Simulation summary

Calculations on Fe incorporated on the Mo sublattice (Fe_Mo) in Mo2Ga2C (P63/mmc) (1 in 16) with MACE-MPA-0 (machine-learned potential) yield an energy of substitution of 0.59 eV.

Calculations on the (10-10) surface of La6In2Sb (P-62m) (7.5 Å film) with LDA yield a workfunction of 3.27 eV.

Calculations on CoNi2Cu5 (R3m) with EAM (force field) yield a min. optical phonon freq. at Γ (imag. as negative) of 46.84 cm-1.

With r²SCAN, we obtain for Al incorporated on the Fe sublattice (Al_Fe) in L10 NiFe (1 in 16) an a-axis length of 2.521 angstrom, a c of 3.523 angstrom, a ⟨d⟩ from the doped site to its 12 NNs of 2.523 angstrom and a per-atom volume change ΔV/V_0 of 0.285 %.

With HSE06, we obtain for a (100) slab of FeCoNi3 (I4mm) (6.1 Å film) (remark: doubtful: it includes the strain energy of another functional's geometry) a surface energy γ of 1.83 J/m².

With r2SCAN0, we obtain for Ga incorporated on the Ru sublattice (Ga_Ru) in BaLaNiRuO6 (I-4) (1 in 4) (remark: doubtful: the cell isn't fully relaxed) a calculated largest eigenvalue gap in the neighborhood of the Fermi level of 1.774 eV, a calculated energy gap between occupied and unoccupied states of 1.774 eV, a total magnetization of the cell of 15 μB and a max. atomic spin moment m_s of 1.901 μB.

Calculations on Hf8B3C5 (I4/mmm) with r²SCAN yield a mass density of 12.18 g/cc, a nearest-neighbor distance averaged over all atoms of 2.335 angstrom, an a-axis length of 6.643 angstrom, a c of 9.397 angstrom, a C–neighbour distance averaged over the 6 closest atoms of 2.342 angstrom and a B–neighbour distance averaged over the 6 closest atoms of 2.360 angstrom.

Calculations on the neutral Sn vacancy (V_Sn) (site 1 of 5) in AuCu5Sn5Bi (P1) (24-atom cell) with HSE06 yield an electronic density of states near the Fermi level (within about 0.4 eV) of 0.317 states/eV per atom.

Calculations on Hf2TiCu3Ga3 (Amm2) with PET-OMat-S (machine-learned potential) yield a volume per atom of 15.7 Å³ per atom.

Calculations on the neutral Ni vacancy (V_Ni) (site 2 of 5) in TaMnNi14 (P4/mmm) (32-atom cell, from the pure elements) with PET-OMat-S (machine-learned potential) yield a formation enthalpy of 1.14 eV.

With HSE12s, we obtain for Ta6Nb (R-3) an electronic density of states near the Fermi level (within about 0.2 eV) of 1.215 states/eV per atom.

With r²SCAN, we obtain for Hg incorporated on the In sublattice (Hg_In) (site 6 of 7) in In7GaAs6Sb2 (Pm) (1 in 14) an energy of substitution of 1.34 eV.

Calculations on BaLaAu4 (I-4m2) with HSE06 (remark: doubtful: it includes the strain energy of another functional's geometry) yield an enthalpy of formation of -0.69 eV atom⁻¹.

Calculations on a (001) slab of CaPd4Ge2 (P42/mnm) (3.9 Å film) with r²SCAN yield an electronic density of states near the Fermi level (within about 0.2 eV) of 0.597 states/eV per atom.

Calculations on the neutral H interstitial (H_i) in KLaIn2Cl6 (R3) (30-atom cell, from the pure elements) with r²SCAN yield a formation enthalpy of 1.38 eV.

Calculations on Cd incorporated on the Ga sublattice (Cd_Ga) (4-fold site) in Ca2Ga2O5 (Ima2) (25% Cd) with TASK (remark: doubtful) yield a total magnetization of the cell of 1 μB.